{"formula": "ScAuSnS4", "sg": "Imma, no. 74", "xc": "TM", "remark": "doubtful: the gap is so narrow that the bands may be crossed or inverted", "calculated band gap Eg [eV]": 0.08}
{"formula": "Hf8Ru3Pd", "sg": "P4/mmm, no. 123", "xc": "HSE", "volume [Å^3/atom]": 18.8}
{"formula": "K5AuAs2", "sg": "R-3m, no. 166", "xc": "MACE-MPA-0 (machine-learned potential)", "remark": "without LO-TO splitting", "highest optical phonon frequency at Γ [cm^-1]": 187}
{"formula": "ScPtAu2", "sg": "P4/mmm, no. 123", "xc": "HSE", "lowest optical-branch frequency at the BZ center (negative for an imaginary mode) [cm^-1]": 78.37}
{"formula": "TiSnSe2Te2", "sg": "P2/m, no. 10", "xc": "optB88-vdW", "calculated band gap Eg [eV]": 0.00}
{"formula": "MgTaRh2", "sg": "P4/mmm", "xc": "GGA-PBEsol", "remark": "without LO-TO splitting", "highest optical phonon frequency at Γ [cm^-1]": 295}
{"formula": "AlB4NAs4", "sg": "R3m, no. 160", "case": "under an applied pressure of 5 GPa", "xc": "rSCAN", "remark": "doubtful", "N(E) within ~0.2 eV of EF [states/eV per atom]": 0.093}
{"formula": "MoReTe4", "sg": "P21/m, no. 11", "xc": "rev-vdW-DF2", "formation energy [eV/atom]": -0.09}